{"compound": "Hg2ZnO3", "space_group": "Cmc21", "method": "r2SCAN", "free-carrier plasma frequency [eV]": 0.33, "r.m.s. Fermi speed [×10⁵ m/s]": 1.88, "electrical resistivity times electron MFP [×10⁻¹⁶ Ω m²]": 978, "smallest principal plasma frequency [eV]": 0.22, "largest intraband plasma frequency [eV]": 0.41, "ρλ product along the best axis [×10⁻¹⁶ Ω m²]": 595}
{"compound": "PtAg3", "space_group": "C2/m", "method": "r2SCAN", "formation energy [eV atom⁻¹]": 0.0}
{"compound": "BaCuCr2O8", "space_group": "P-1", "method": "r2SCAN+U", "mean Cu spin magnetic moment including the spin polarization it induces [Bohr magnetons]": 1}
{"compound": "CsSbBr4", "space_group": "P21/c", "method": "r2SCAN+rVV10", "main component Vzz of the EFG tensor at Cs [×10²¹ V/m²]": -3.50, "Cs-site field-gradient asymmetry parameter": 1, "absolute value of the nuclear quadrupole coupling constant of cesium [MHz]": 0.291, "highest zero-field quadrupole resonance frequency of the Cs nuclei [MHz]": 0.056, "main component Vzz of the EFG tensor at Sb [×10²¹ V/m²]": -10.2, "Sb-site field-gradient asymmetry parameter": 0.62}
{"compound": "LaGaSn2", "space_group": "P4/mmm", "method": "r2SCAN", "compression modulus [GPa]": 60}
{"compound": "orthorhombic FeNi₃", "space_group": "Pmmm", "method": "r2SCAN", "N(EF) [per eV per atom]": 0.74}
{"compound": "Pb2HgO2(SO4)", "space_group": "C2", "method": "HSE06", "theoretical smallest direct band-gap energy Eg,dir [eV]": 4.03, "theoretical Eg (with SOC) [eV]": 3.73, "theoretical smallest direct gap including spin–orbit coupling (SOC) [eV]": 3.88}
{"compound": "FeCo3Zn2", "space_group": "Cmmm", "method": "r2SCAN", "ρλ along the worst axis [×10⁻¹⁶ Ω m²]": 29.8}
{"compound": "monoclinic MgZr₂Au₆", "space_group": "C2/m", "method": "r2SCAN", "first-neighbor distance r(Mg–Au) [angstrom]": 2.85, "first-neighbor distance r(Zr–Au) [angstrom]": 2.87}
{"compound": "trigonal Cr₂RhTe₆", "space_group": "P3̄1m", "method": "r2SCAN+rVV10", "d ln μ/d ln V of the magnetic moment μ": 0.48, "bulk modulus [GPa]": 41.3}
{"compound": "tetragonal CaPtAgGa₂", "space_group": "P4/nmm", "method": "r2SCAN", "absorption cross section per particle volume (C_abs/V) for a small sphere immersed in water, 400 to 700 nm [μm²/μm³]": 28, "absorption cross section per particle volume (C_abs/V) for a small sphere immersed in water, 700 to 1350 nm [μm²/μm³]": 4.1}
{"compound": "C8H24Ge2InP", "space_group": "P-1", "method": "r2SCAN+rVV10", "average QTAIM charge of In [e]": 1.15, "average QTAIM charge of Ge [e]": 1.40, "average QTAIM charge of C [e]": -0.44, "average QTAIM charge of P [e]": -0.92, "average QTAIM charge of H [e]": 0.02}